Simulation summary

Task: estimate the LAK on r²SCAN geometries result for ZnTe (F-43m) with Br on 3.12% of the Te sites (5.6×10²⁰ cm⁻³) (periodic array of neutral dopants, at the undoped r2SCAN+rVV10 lattice, no spin-orbit coupling) (remark: the same calculation in HSE06 missed its lab check).
Answer: calculated change in Eg on adding as many electrons to the undoped host in jellium -0.006 eV

Task: estimate the LAK on r²SCAN geometries result for AlSb (F-43m) at a substitutional Si doping level of 2.7×10²⁰ cm⁻³ (Sb-site dopant fraction x = 1.56%) (periodic array of neutral dopants, at the undoped r2SCAN+rVV10 lattice, no spin-orbit coupling) (remark: the same calculation in HSE06 missed its lab check).
Answer: calculated shift in band-gap energy when the undoped host is given as many holes, balanced by a uniform negative background charge 0.007 eV, optical mass of the pristine host at the same hole density with compensating jellium 0.406 m_0 and unscreened plasma frequency ħω_p (undoped host, same hole density, compensating jellium) 0.953 eV

Q: What does TASK on r²SCAN geometries give for 3C-SiC (F-43m) with Se on 3.12% of the Si sites (1.5×10²¹ cm⁻³) (periodic array of neutral dopants, at the undoped r2SCAN lattice, site symmetry -43m, no spin-orbit coupling) (remark: the same calculation in HSE06 missed its lab check; another form is close in energy, and other methods may prefer it)?
A: The calculated change in Eg on adding as many electrons to the undoped host in jellium is -0.087 eV, the optical effective mass for the same electron doping modelled by a uniform neutralising background instead of dopants is 0.382 m_0 and the bare free-carrier plasmon energy of the impurity-free host with the same number of added electrons in jellium is 3.30 eV.

Q: What does HSE06 on r²SCAN geometries give for GaSb (F-43m) with 6.25% of the Sb atoms replaced by C (1.1×10²¹ cm⁻³) (periodic array of neutral dopants, at the undoped r2SCAN+rVV10 lattice, no spin-orbit coupling) (remark: this method missed its lab check)?
A: The calculated shift in band-gap energy when the undoped host is given as many holes, balanced by a uniform negative background charge is -0.028 eV, the blue shift of the absorption edge of the undoped host at the same hole concentration in jellium is 0.669 eV, the optical mass of the pristine host at the same hole density with compensating jellium is 0.349 m_0 and the unscreened plasma frequency ħω_p (undoped host, same hole density, compensating jellium) is 2.08 eV.

Task: estimate the TASK on r²SCAN geometries result for GaP (F-43m) with Be on 6.25% of the Ga sites (1.5×10²¹ cm⁻³) (periodic array of neutral dopants, at the undoped r2SCAN lattice, no spin-orbit coupling) (remark: the same calculation in HSE06 missed its lab check).
Answer: calculated shift in band-gap energy when the undoped host is given as many holes, balanced by a uniform negative background charge 0.047 eV, optical mass of the pristine host at the same hole density with compensating jellium 0.465 m_0 and unscreened plasma frequency ħω_p (undoped host, same hole density, compensating jellium) 2.14 eV

Q: What does r2SCAN meta-GGA give for crystalline GaAlAs₂ (P-4m2) with 3.4×10²⁰ cm⁻³ of Mg impurities at 3.12% Ga-site occupancy (ordered alloy, periodic array of neutral dopants, at the undoped r2SCAN lattice, no spin-orbit coupling) (remark: the same calculation in HSE06 missed its lab check)?
A: The calculated shift in band-gap energy when the undoped host is given as many holes, balanced by a uniform negative background charge is 0.007 eV, the blue shift of the absorption edge of the undoped host at the same hole concentration in jellium is 0.173 eV, the optical mass of the pristine host at the same hole density with compensating jellium is 0.469 m_0 and the unscreened plasma frequency ħω_p (undoped host, same hole density, compensating jellium) is 1.00 eV.

Task: estimate the TASK on r²SCAN geometries result for Si3Ge (P-4m2) with In on 0.521% of the Si sites (1.9×10²⁰ cm⁻³) (ordered alloy, periodic array of neutral dopants, site beside 2 Si and 2 Ge, at the undoped r2SCAN lattice, site symmetry mm2, no spin-orbit coupling) (remark: the same calculation in HSE06 missed its lab check; another form is close in energy, and other methods may prefer it).
Answer: calculated shift in band-gap energy when the undoped host is given as many holes, balanced by a uniform negative background charge 0.004 eV, optical mass of the pristine host at the same hole density with compensating jellium 0.287 m_0 and unscreened plasma frequency ħω_p (undoped host, same hole density, compensating jellium) 0.952 eV

Q: What does LAK on r²SCAN geometries give for c-BN:Si (F-43m) with Si_B on 1.56% of B sites, 1.3×10²¹ cm⁻³ (periodic array of neutral dopants, at the undoped r2SCAN lattice, no spin-orbit coupling) (remark: the same calculation in HSE06 missed its lab check)?
A: The calculated change in Eg on adding as many electrons to the undoped host in jellium is -0.022 eV, the optical effective mass for the same electron doping modelled by a uniform neutralising background instead of dopants is 0.425 m_0 and the bare free-carrier plasmon energy of the impurity-free host with the same number of added electrons in jellium is 2.08 eV.

Task: estimate the r2SCAN meta-GGA result for Al-doped Zn₂SnO₄ (P₄₁₂₂), 6.25% Al_Zn, 1.5×10²¹ cm⁻³ (periodic array of neutral dopants, site beside 6 O, at the undoped r2SCAN lattice, site symmetry 2, no spin-orbit coupling) (remark: the same calculation in HSE06 missed its lab check).
Answer: calculated change in Eg on adding as many electrons to the undoped host in jellium -0.021 eV, upward shift of the absorption onset energy (pristine host, same electron density, uniform neutralising background) 1.362 eV, optical effective mass for the same electron doping modelled by a uniform neutralising background instead of dopants 0.469 m_0 and bare free-carrier plasmon energy of the impurity-free host with the same number of added electrons in jellium 2.13 eV

Q: What does r2SCAN meta-GGA give for ZnTe (F-43m) with 6.25% of the Zn atoms replaced by Al (1.1×10²¹ cm⁻³) (periodic array of neutral dopants, at the undoped r2SCAN+rVV10 lattice, no spin-orbit coupling) (remark: the same calculation in HSE06 missed its lab check)?
A: The calculated change in Eg on adding as many electrons to the undoped host in jellium is -0.015 eV.

Q: What does r²SCAN on r²SCAN+rVV10 geometries give for hexagonal 2H-MoS₂ (P63/mmc) with S sites 2.08% occupied by N (7.7×10²⁰ dopants/cm³) (bulk layered crystal, periodic array of neutral dopants, at the undoped r2SCAN+rVV10 lattice, no spin-orbit coupling) (remark: the same calculation in HSE06 missed its lab check)?
A: The calculated shift in band-gap energy when the undoped host is given as many holes, balanced by a uniform negative background charge is 0.009 eV, the optical mass of the pristine host at the same hole density with compensating jellium is 0.860 m_0 and the unscreened plasma frequency ħω_p (undoped host, same hole density, compensating jellium) is 1.11 eV.

Q: What does r2SCAN meta-GGA give for GaSb (F-43m) at a substitutional Si doping level of 5.5×10²⁰ cm⁻³ (Ga-site dopant fraction x = 3.12%) (periodic array of neutral dopants, at the undoped r2SCAN+rVV10 lattice, no spin-orbit coupling) (remark: the same calculation in HSE06 missed its lab check)?
A: The calculated change in Eg on adding as many electrons to the undoped host in jellium is 0.000 eV.

Q: What does HSE06 on r²SCAN geometries give for Cd-doped Ge (Fd-3m, 6.8×10²⁰ cm⁻³, 1.56 at.% substitutional Cd) (periodic array of neutral dopants, at the undoped r2SCAN lattice, no spin-orbit coupling, conduction band edge taken at L) (remark: this method missed its lab check; the band edge that is followed isn't the host's outermost in this method)?
A: The calculated shift in band-gap energy when the undoped host is given as many holes, balanced by a uniform negative background charge is -0.029 eV.

Q: What does TASK on r²SCAN geometries give for InGaZnO4 (R3m) with W on 6.25% of the Zn sites (7.7×10²⁰ cm⁻³) (crystal with Ga and Zn in separate layers, periodic array of neutral dopants, at the undoped r2SCAN lattice, site symmetry 3m, no spin-orbit coupling) (remark: the same calculation in HSE06 missed its lab check)?
A: The calculated change in Eg on adding as many electrons to the undoped host in jellium is -0.039 eV, the upward shift of the absorption onset energy (pristine host, same electron density, uniform neutralising background) is 1.337 eV, the optical effective mass for the same electron doping modelled by a uniform neutralising background instead of dopants is 0.503 m_0 and the bare free-carrier plasmon energy of the impurity-free host with the same number of added electrons in jellium is 2.05 eV.

Task: estimate the HSE06 on r²SCAN geometries result for arsenic-doped R3m InGaZnO₄ with a dopant concentration of 1.4×10²¹ cm⁻³ (11.1% of the zinc sites) (crystal with Ga and Zn in separate layers, periodic array of neutral dopants, at the undoped r2SCAN lattice, site symmetry 1, no spin-orbit coupling) (remark: this method missed its lab check; another form is close in energy, and other methods may prefer it).
Answer: calculated change in Eg on adding as many electrons to the undoped host in jellium -0.130 eV, upward shift of the absorption onset energy (pristine host, same electron density, uniform neutralising background) 1.257 eV, optical effective mass for the same electron doping modelled by a uniform neutralising background instead of dopants 0.443 m_0 and bare free-carrier plasmon energy of the impurity-free host with the same number of added electrons in jellium 2.06 eV

Q: What does HSE06 on r²SCAN+rVV10 geometries give for γ-InSe (R3m) with P on 3.12% of the Se sites (5.3×10²⁰ cm⁻³) (bulk layered crystal, periodic array of neutral dopants, site beside 3 In (in its layer's lower half, along z), at the undoped r2SCAN+rVV10 lattice, site symmetry 3m, no spin-orbit coupling) (remark: this method missed its lab check; another form is close in energy, and other methods may prefer it)?
A: The calculated shift in band-gap energy when the undoped host is given as many holes, balanced by a uniform negative background charge is -0.032 eV, the blue shift of the absorption edge of the undoped host at the same hole concentration in jellium is 0.604 eV, the optical mass of the pristine host at the same hole density with compensating jellium is 0.517 m_0 and the unscreened plasma frequency ħω_p (undoped host, same hole density, compensating jellium) is 1.19 eV.

Task: estimate the r2SCAN meta-GGA result for InSb (F-43m) with Cd on 3.12% of the In sites (4.5×10²⁰ cm⁻³) (periodic array of neutral dopants, at the undoped r2SCAN+rVV10 lattice, no spin-orbit coupling) (remark: the same calculation in HSE06 missed its lab check).
Answer: calculated shift in band-gap energy when the undoped host is given as many holes, balanced by a uniform negative background charge 0.004 eV, blue shift of the absorption edge of the undoped host at the same hole concentration in jellium 0.407 eV, optical mass of the pristine host at the same hole density with compensating jellium 0.377 m_0 and unscreened plasma frequency ħω_p (undoped host, same hole density, compensating jellium) 1.28 eV

Q: What does TASK on r²SCAN geometries give for anatase TiO₂:Cl (I41/amd) with Cl_O on 1.56% of O sites, 9.1×10²⁰ cm⁻³ (periodic array of neutral dopants, at the undoped r2SCAN lattice, site symmetry m, no spin-orbit coupling) (remark: the same calculation in HSE06 missed its lab check; another form is close in energy, and other methods may prefer it)?
A: The calculated change in Eg on adding as many electrons to the undoped host in jellium is 0.050 eV, the optical effective mass for the same electron doping modelled by a uniform neutralising background instead of dopants is 0.910 m_0 and the bare free-carrier plasmon energy of the impurity-free host with the same number of added electrons in jellium is 1.18 eV.

Q: What does r2SCAN meta-GGA give for MgZnO₂ (Pmc2₁) with 12.5% Ga substitution for Mg (2.6×10²¹ cm⁻³) (ordered alloy, periodic array of neutral dopants, at the undoped r2SCAN lattice, no spin-orbit coupling) (remark: the same calculation in HSE06 missed its lab check)?
A: The calculated change in Eg on adding as many electrons to the undoped host in jellium is -0.062 eV, the upward shift of the absorption onset energy (pristine host, same electron density, uniform neutralising background) is 1.539 eV, the optical effective mass for the same electron doping modelled by a uniform neutralising background instead of dopants is 0.599 m_0 and the bare free-carrier plasmon energy of the impurity-free host with the same number of added electrons in jellium is 2.47 eV.

Q: What does LAK on r²SCAN geometries give for wz-CdS (P6_3mc) with Br substituting on 6.25% of the S sites, 1.2×10²¹ cm⁻³ (periodic array of neutral dopants, at the undoped r2SCAN+rVV10 lattice, no spin-orbit coupling) (remark: the same calculation in HSE06 missed its lab check)?
A: The calculated change in Eg on adding as many electrons to the undoped host in jellium is -0.003 eV, the upward shift of the absorption onset energy (pristine host, same electron density, uniform neutralising background) is 1.518 eV, the optical effective mass for the same electron doping modelled by a uniform neutralising background instead of dopants is 0.509 m_0 and the bare free-carrier plasmon energy of the impurity-free host with the same number of added electrons in jellium is 1.84 eV.

Q: What does LAK on r²SCAN geometries give for crystalline GaAlAs₂ (P-4m2) with 3.4×10²⁰ cm⁻³ of Si impurities at 1.56% As-site occupancy (ordered alloy, periodic array of neutral dopants, at the undoped r2SCAN lattice, no spin-orbit coupling) (remark: the same calculation in HSE06 missed its lab check)?
A: The calculated shift in band-gap energy when the undoped host is given as many holes, balanced by a uniform negative background charge is 0.004 eV, the blue shift of the absorption edge of the undoped host at the same hole concentration in jellium is 0.156 eV, the optical mass of the pristine host at the same hole density with compensating jellium is 0.484 m_0 and the unscreened plasma frequency ħω_p (undoped host, same hole density, compensating jellium) is 0.988 eV.

Task: estimate the TASK on r²SCAN geometries result for GaSb (F-43m) with 6.25% of the Sb atoms replaced by Si (1.1×10²¹ cm⁻³) (periodic array of neutral dopants, at the undoped r2SCAN+rVV10 lattice, no spin-orbit coupling) (remark: the same calculation in HSE06 missed its lab check).
Answer: calculated shift in band-gap energy when the undoped host is given as many holes, balanced by a uniform negative background charge 0.002 eV, blue shift of the absorption edge of the undoped host at the same hole concentration in jellium 0.732 eV, optical mass of the pristine host at the same hole density with compensating jellium 0.336 m_0 and unscreened plasma frequency ħω_p (undoped host, same hole density, compensating jellium) 2.12 eV

Task: estimate the r2SCAN meta-GGA result for AlP (F-43m) at a substitutional Mg doping level of 7.6×10²⁰ cm⁻³ (Al-site dopant fraction x = 3.12%) (periodic array of neutral dopants, at the undoped r2SCAN lattice, no spin-orbit coupling) (remark: the same calculation in HSE06 missed its lab check).
Answer: calculated shift in band-gap energy when the undoped host is given as many holes, balanced by a uniform negative background charge 0.027 eV, optical mass of the pristine host at the same hole density with compensating jellium 0.645 m_0 and unscreened plasma frequency ħω_p (undoped host, same hole density, compensating jellium) 1.27 eV